Q: What does r2SCAN molecular dynamics give for the recoil ejection of Mo from the surface of pristine Mo(100) after an uptake of 10.1 F atoms nm⁻² (surface-normal outward recoil, E_r = 9.609 eV, Mo with 9 Mo-Mo / 2 Mo-F bonds to the surface, 1.43 Å below the topmost atom, lateral cell 0.79 nm², 0 K, one trajectory)?
A: The restoring force on Mo at 119.91 fs is 1.84 eV/Å, the restoring force on Mo at 149.33 fs is 1.58 eV/Å and the restoring force on Mo at 188.56 fs is 0.18 eV/Å.